Simulation summary

Within DD-r2SCAN + one-dimensional multiphonon theory with HSE06 coupling, the (V_Zn + Ag_Zn) complex in wurtzite ZnO (P6₃mc) (net spin moment: 1 μB for charge 0, 0 μB for charge -1) (remark: a lower electronic state was found; from an extrapolated curve; such values missed their lab check badly, and real capture can be far faster) is found to have a direct multiphonon hole capture cross-section at 300 K, charge state -1 of 3.3e-15 cm². Tc_Ti in rutile (TiO₂) (net spin moment: 0 μB for charge +3, 1 μB for charge +2) was studied in DD-r2SCAN + one-dimensional multiphonon theory with HSE06 coupling (remark: depends on the cell's size; the host also self-traps holes; other routes probably dominate; such values missed their lab check badly, and real capture can be far faster), where its direct multiphonon hole capture cross-section at 300 K, charge state +2 equals 6.5e-20 cm². The (V_N + As_N) complex in wurtzite GaN (net spin moment: 1 μB for charge +2, 0 μB for charge +1) was studied in DD-r2SCAN + one-dimensional multiphonon theory with HSE06 coupling (remark: one charge is never the lowest (negative U); from an extrapolated curve; such values missed their lab check badly, and real capture can be far faster), where its direct multiphonon hole capture cross-section at 300 K, charge state +1 equals 1.2e-16 cm². Within DD-r2SCAN + one-dimensional multiphonon theory with HSE06 coupling, Tc_Al in alpha-Al₂O₃ (net spin moment: 2 μB for charge +2, 3 μB for charge +1) (remark: such values missed their lab check badly, and real capture can be far faster) is found to have a direct multiphonon hole capture cross-section at 300 K, charge state +1 of 9.3e-19 cm².